DFT results

Crystal, Space group, Case, Method, Remark, Result
amorphous In-Ga-Zn oxide (In:Ga:Zn = 10:1:1), -, "O atom (bonded to 4 In at 2.08 to 2.48 Å), defect-free, quenched sample 3", r2SCAN meta-GGA, such values missed their lab check; a learned potential made the glass, ¹⁷O quadrupole coupling constant (C_Q) -3.09 MHz; asymmetry parameter of the nuclear quadrupole interaction 0.65
a-In–Ga–Zn–O with cation ratio In:Ga:Zn = 2:2:1, -, "O atom (bonded to 1 In and 2 Ga; 3.41 Å from the defect) at interstitial H (charge +1; as a hydroxyl; nearest metals Ga at 2.4 Å, In at 2.5 Å, Ga at 2.7 Å, Ga at 2.8 Å and In at 3.2 Å)", HSE06 on r2SCAN geometries, "such values missed their lab check; a learned potential made the glass; the sign means little, as η is near 1", ¹⁷O quadrupole coupling constant (C_Q) 4.23 MHz
neutral Ga–As bond hydrolysis in Ga(OH)2(H2O)–AsH2 (GaAs cluster model) in water, -, "hydrolyzed in pure water, 6 more waters included explicitly", r2SCAN-D4/SMD//B3LYP-D4, "this method missed its lab check; in ωB97M-V/SMD it lies below a neighboring minimum, so is no barrier from that side; includes the metal's uptake of water; the metal may hold too few waters", ΔG(isolated reactants → transition state 2) for cleavage of the Ga–As bond at 25 °C -5.5 kJ mol⁻¹
La_Hf in the TiN(001)–m-HfO2(010)–TiN(001) capacitor stack with 3.7 surplus O per nm², -, "site 2.8 Å from the electrode's outer plane (interface 1), 6 O neighbours, 9.4×10¹³ /cm²", HSE06 hybrid DFT, one site in one model; only its sign was checked against measurements, "change in n-type Schottky barrier height, ΔSBH_n (positive with rising EWF) 0.32 eV"
shorted MIM capacitor with a wurtzite Al0.75Sc0.25N(0001) dielectric and Mo(110) electrodes, -, "t = 8 cation layers, ordered zigzag chains of minority cations, bcc Mo strained to film, monodomain, abrupt interfaces", LDA on r2SCAN+rVV10 geometries, the same calculation in HSE06 missed its lab check; the electrode is strained by up to 6.3%, electron injection barrier at the electrode from which the polarization points away 1.13 eV; electron Schottky barrier height with polarization pointing toward the interface 1.85 eV; hole Schottky barrier height with polarization pointing away from the interface 2.48 eV; hole injection barrier at the electrode to which the polarization points 1.76 eV
amorphous In-Ga oxide (In:Ga = 3:1), -, "O atom (bonded to 3 In and 1 Ga; 3.46 Å from the defect) at an O vacancy holding two H (charge 0; as two H on metals; the missing O was bonded to 2 In and 2 Ga; nearest metals Ga at 2.1 Å, In at 2.1 Å, Ga at 2.2 Å, In at 2.5 Å and Ga at 3.3 Å)", HSE06 on r2SCAN geometries, such values missed their lab check; a learned potential made the glass, ¹⁷O quadrupole coupling constant (C_Q) 1.11 MHz
"ZrO2 (polar orthorhombic, No. 29) doped with Sc on 3.12% of cation sites and F on 1.56% of anion sites", -, "relaxed lattice parameters and positions (zero stress), one Zr31ScO63F SQS, no configurational averaging", DFT-LDA, not checked against measurements, mean optical dielectric constant 5.45
rock-salt TiC, Fm-3m, copper incorporated on the titanium sublattice (CuTi), DFT (PBEsol), not checked against measurements, triply degenerate eigenvalue of the elastic dipole tensor (> 0 for dilatation of the crystal) -1.4 eV
In-Zn-O in the amorphous phase (In:Zn at. ratio 1:3), -, "O atom (bonded to 1 In and 3 Zn; 3.80 Å from the defect) at an O vacancy holding two H (charge +2; as one H on metal and a hydroxyl; the missing O was bonded to 1 In and 3 Zn; nearest metals Zn at 2.0 Å, Zn at 2.3 Å, Zn at 2.4 Å, In at 2.4 Å and Zn at 3.2 Å)", LAK on r2SCAN geometries, such values missed their lab check; a learned potential made the glass, ¹⁷O quadrupole coupling constant (C_Q) 3.14 MHz
tetragonal CuAl2, I4/mcm, native aluminum interstitial (Al_i), RPBE + transition-state theory with r2SCAN vibrations, the same calculation in r2SCAN missed its lab check on diffusion in compounds; its lowest form is Al on Cu's site plus Cu interstitial, "log10 D_d ∥ c (defect diffusivity in cm²/s, T = 300 °C) -9.2"
amorphous InGaZnO4 (a-InGaZnO4), -, "O atom (neighbours Ga at 1.93 Å (which has 5 O), Zn at 2.15 Å (4 O), In at 2.23 Å (6 O), In at 2.23 Å (4 O); 2.47 Å from the defect) at an O vacancy (charge +2; the missing O was bonded to 1 In, 1 Ga and 1 Zn; nearest metals Ga at 2.1 Å, Zn at 2.1 Å, In at 2.5 Å, Ga at 3.0 Å and Zn at 3.4 Å)", r2SCAN with a full core hole, such values missed their lab check; a learned potential made the glass, "ΔE_onset (O K-edge XAS, relative to the same atom without the defect) 0.08 eV; O K-edge NEXAFS centroid shift referenced to the same atom without the defect 0.00 eV"
L12 Al3Sc Σ5 (210)[001] symmetric tilt boundary with S replacing Al, -, solute coverage of 2.68 nm⁻², LAK + Landauer transport, the same calculation in r2SCAN missed its lab check on pure metals' clean boundaries; the solute changed the boundary's structure; may not be converged, added area-specific resistance vs. the undoped boundary 0.55 fΩ m²; AR 2.11 fΩ m²; 1 − T̄ (T̄ = mean electron transmission probability) 54.8 %; Landauer G/A 0.2596 ×10¹⁵ S/m²
HCOOH* dissociation to COOH* and H* on the Mo(110) surface at a Cp precoverage of 2.3 nm⁻², -, 1.75 nm² surface supercell, rev-vdW-DF2, -, "breaking C-H bond distance at the TS 1.44 Å; imaginary frequency of the transition state (magnitude, rigid slab) 608 cm⁻¹; net Bader charge of the adsorbate at the transition state -1.05 e; zero-point energy correction to the forward activation energy -0.12 eV"
5-atom Ru cluster on the bare MgO(100) surface, -, "lowest-lying isomer found, unreacted with the support", rev-vdW-DF2, the same calculation in r2SCAN+rVV10 missed its lab check, "cluster binding energy per atom vs. separated adatoms on the surface (positive = bound) 2.75 eV; adatom detachment energy (one atom, final state an isolated adatom) 4.02 eV; energy per atom above the bulk-metal reference 2.97 eV; E_b = (E_slab + n E_atom − E_cluster/slab)/n 4.19 eV; E_frag (3 + 2 atoms, fragments adsorbed) 4.88 eV"
Rh(C2H4)(acac)/Rh(111), -, acac: acetylacetonate, rev-vdW-DF2, this method missed its lab check, "ΔE_f [Rh(s), CH4(g), H2O(g), H2(g) reference] 6.40 eV"
Co solute atom in the [001]-tilt Σ5 (210) symmetric grain boundary of bcc Nb, -, area per solute atom of 0.98 nm², DFT (PBEsol), "the same calculation in r2SCAN missed its lab check; the two sides sheared, so it depends on the coverage", "lowest segregation energy, referenced to a substitutional site in bulk Nb (negative values favour segregation) -0.72 eV"
OH-terminated α-cristobalite SiO2(101) bearing 4.9 single Si–OH groups per square nanometer, -, "C atom (in C6H14O3V; bonded to 3 H and C; one of 4 alike) of the adsorbed product of the step O-H* + VO(OiPr)3 → O-VO(OiPr)2* + iPrOH, 0.61 nm⁻² coverage", r2SCAN ΔSCF on r2SCAN+rVV10 geometries, "its lab check passed, but had no case like this; the product may have lower forms", carbon 1s ionisation energy referred to the adsorbate-free surface's vacuum level after calibration against a single measured line 290.52 eV
gas-phase reaction ZrPh(OMe)3 → Zr(OMe)3 + Ph, -, -, CCSD(T)//PBE0-D3(BJ), not checked against measurements, bond dissociation enthalpy at 298 K 342.1 kJ mol⁻¹
Si(100)-(2×1):F with one F per dimer atom, -, "etch step (*Si)2(*SiF)SiF + HF(g) → (*Si)(*SiF)SiF2 + *SiH (HF breaking the Si-Si back bond; doped with P; P in place of a subsurface Si, two bonds from the site), 1.18 nm² supercell", HSE06-D3(BJ)//r2SCAN+rVV10, "r2SCAN+rVV10 missed its lab check on barriers; a state is metallic, and so sensitive to the k-mesh; for very heavy doping, and the dopant's effect is uncertain by about 0.1 eV; its electronic state is in doubt", E_act (adsorbed reactants → TS) 1.78 eV; relative TS energy (separated reactants = 0) 1.43 eV; ΔE‡_rev 1.82 eV
bare Ir(111), -, "ordered monolayer of the phosphonic acid C8H19O3P (R-PO(OH)2 → RPO3H* + ½ H2, R = octyl), 3.93 molecules per nm², 1 per cell", optB88-vdW on rev-vdW-DF2 geometries, not checked against measurements; a thicker slab probably binds a little more strongly, "average reaction energy per adsorbate (uncoated surface and gas as reference, negative = favourable) -2.26 eV"
cubic W, Im-3m, W-site La at the energy barrier top for 1/2[1-11] shear on (110), RPBE on r2SCAN geometries, not checked against measurements, segregation energy at the site closest to the fault plane (negative = bound) -1.501 eV
cubic In3AlAs4, P-43m, "nickel incorporated on the aluminum sublattice (NiAl), alloy with ordered site occupancies", DD-RSH-CAM, "spin-orbit coupling matters here, and is left out; less sure for a partly filled d or f shell; this method missed its lab check", charge-state transition level (0/−) referenced to the VBM 0.01 eV; charge-state transition level (0/−) under the CBM 1.15 eV
wurtzite GaN, P63mc, "Si on N's site, charge -1", HSE06 hybrid DFT, -, silicon–gallium distance for the 3 closest gallium neighbors 2.17 Å; stretching force constant between silicon and each of its 3 nearest gallium atoms 15.7 eV/Å²; 4th shortest Si–Ga interatomic distance 2.20 Å; Si–Ga stretching force constant for the 4th nearest Ga atom 14.2 eV/Å²
an adlayer of NO on Al-terminated RuAl(100), -, 1.07 nm² cell, r2SCAN+rVV10//rev-vdW-DF2, not checked against measurements; the surface itself rearranges; at best metastable in rev-vdW-DF2; the program warned about an electronic state, "adsorption energy per adsorbate averaged over the adlayer, 12.1 per square nanometre, negative if bound -2.38 eV"
"OsAl(110), CsCl structure type, smooth bare surface", -, surface area per cell: 102 Å², r2SCAN meta-GGA, the bare face reconstructs in this cell, "outermost interlayer spacing change (+ expansion, − contraction) 0.8 %"
reaction Co(SiCl3)(CO)(g) + e⁻ → Co(SiCl3)⁻(g) + CO(g), -, -, ωB97M-V//ωB97X-D3(BJ), not checked against measurements; a ground state's spin is unsure, 0 K thermochemical limit for the reaction -0.24 eV
polar orthorhombic (Pca21) HfO2 with Sc on 6.25% of the cation sites and compensating vacancies on 1.56% of the O sites, -, "(001) film at +1% biaxial strain, one quasi-random Hf30Sc2O63 cell, single domain, axis 1 the long one and 3 along the polarization as counted from fluorite", DFT-LDA, not checked against measurements, elastic stiffness coefficient c11 (Voigt notation) 377 GPa; elastic stiffness coefficient c22 (Voigt notation) 396 GPa; elastic stiffness coefficient c33 (Voigt notation) 383 GPa; elastic stiffness coefficient c23 (Voigt notation) 129 GPa; elastic stiffness coefficient c13 (Voigt notation) 119 GPa; elastic stiffness coefficient c12 (Voigt notation) 142 GPa
"Ge(100)-(2×1), with one SH and one H on each dimer, and every SH on the same side of the row", -, "recoil ejection of Ge(SH) from the surface, kick along the outward normal to the group Ge(SH) as a whole, which has 3 Ge-Ge bonds to the surface and whose Ge lies 2.38 Å below the highest atom, 1.28 nm² cell at 0 K, one trajectory after a recoil of 6.926 eV", r2SCAN molecular dynamics, -, m(Ge(SH)) within the atomic spheres at t = 16.19 fs 0.00 μ_B; m(Ge(SH)) within the atomic spheres at t = 31.59 fs 0.00 μ_B; m(Ge(SH)) within the atomic spheres at t = 51.39 fs 0.00 μ_B; m(Ge(SH)) within the atomic spheres at t = 73.39 fs 0.10 μ_B; m(Ge(SH)) within the atomic spheres at t = 101.99 fs 0.00 μ_B; m(Ge(SH)) within the atomic spheres at t = 134.12 fs 0.00 μ_B
an isolated pair of neutral Ba and Os atoms, -, "lowest electronic state found, relative to the separate atoms", scalar-relativistic MP2, not checked against measurements, interatomic potential at 0.45 Å 6178.3 eV; interatomic potential at 0.5 Å 4454.4 eV; interatomic potential at 0.6 Å 2469.4 eV; interatomic potential at 0.7 Å 1421.9 eV; interatomic potential at 0.8 Å 847.7 eV; interatomic potential at 0.9 Å 525.2 eV
reaction Ti(N(CH3)2)2Cl2* + H* → Ti(N(CH3)2)Cl2* + HN(CH3)2* on Al-terminated Al3Ti(110), -, -, rev-vdW-DF2, -, "breaking Ti-N bond distance at the TS 3.68 Å; length of the forming N-H bond in the transition state 1.52 Å; imaginary frequency of the transition state (magnitude, rigid slab) 1237 cm⁻¹; net Bader charge of the adsorbate at the transition state -1.80 e; zero-point energy correction to the forward activation energy -0.11 eV"
non-crystalline La2Si2O7, -, "reaction La-O + HF → La-F + H-O of one molecule with one La-O bond, at one 2.45 Å bond picked as typical, with the attacked La bonded to 7 O, and the leaving O to 1 Si and 2 La at angles of 97° and 145° to the bond, in the product", r2SCAN+rVV10, a learned potential made the glass; other bonds change too; the molecule falls apart with no barrier, r(La_attacked–O_leaving) 3.79 Å; d(La–F) between the attacked atom and the F from the molecule 2.39 Å; interatomic distance between the reacting molecule's F and the migrating H 2.17 Å; distance between the leaving-group oxygen and the transferring hydrogen 1.00 Å
a-In–Ga–Zn–O with cation ratio In:Ga:Zn = 1:3:6, -, "O vacancy (charge +1; the missing O was bonded to 1 Ga and 3 Zn; nearest metals Zn at 1.7 Å, Zn at 2.0 Å, Zn at 2.6 Å, Ga at 2.7 Å and Ga at 3.4 Å)", HSE06 hybrid DFT, not checked against measurements; a learned potential made the glass, energy of charge state q minus the mean energy of states q−1 and q+1 (q is never stable when positive) 0.71 eV